DFT results

We ran DFT-r2SCAN on Sr2NiRu3Ge4 in C222 and found that its volume is 19 Å^3/atom. When MgZnC2N4 in P2/m is calculated with DFT-PBEsol, the volume is 11 Å^3/atom. We ran DFT-HSE06 on potassium thallium telluride (KTlTe2) in I4/mcm and found that its volume is 36 Å^3/atom. We ran DFT-PBEsol on zirconium titanium tin oxide (Zr2TiSnO8) in Pmma and found that its volume is 12 Å^3/atom. We ran DFT-HSE06 on rubidium iridium oxide (Rb4IrO4) in I4/m (remark: not the ground state) and found that its volume is 22 Å^3/atom. When HfVS2Se2 in Pm is calculated with r2SCAN+D3(BJ), the volume is 21 Å^3/atom. We ran DFT-r2SCAN on intermetallic ScHfZn2 in P4/mmm and found that its volume is 18 Å^3/atom. When La3LuCr4C2Si4 in Amm2 is calculated with PET-OMat-S (machine-learned potential), the volume is 18 Å^3/atom. We ran DFT-HSE06 on CsIBr2 in R-3m and found that its volume is 43 Å^3/atom. We ran r2SCAN+D3(BJ) on hafnium titanium sulfide (HfTiS4) in C2/m and found that its volume is 21 Å^3/atom. When Hf3ZrIr2Ga6 in R3m is calculated with PET-OMat-S (machine-learned potential), the volume is 17 Å^3/atom. We ran r2SCAN+D3(BJ) on TaNbSn2S4Se4 in P-1 and found that its volume is 24 Å^3/atom.